BaAu2Te2 [I41/amd, No. 141] by r2SCAN with spin–orbit coupling -> valence-band spin splitting 0.00 meV, α (VB spin splitting) 0.00 eV Å, spin-splitting energy ΔE (CB) 0.00 meV, SOC-induced spin-splitting parameter α (conduction band) 0.00 eV Å
PdCuAu2 [P4/mmm, No. 123] by r²SCAN -> R(450 nm) 51 %, R(550 nm) 58 %, R(633 nm) 62 %, R(650 nm) 62 %
Ba2AgZn6Al [C2/m, No. 12] by r²SCAN -> spectral width of the hyperbolic regime 0.00 eV, mean imaginary part of the interband dielectric function from 800 to 2500 nm 47
Ac4CoBr5 [Immm, No. 71] by r2SCAN+rVV10 -> size of the spin moment per cobalt atom with spin-orbit interaction included 1.06 μ_B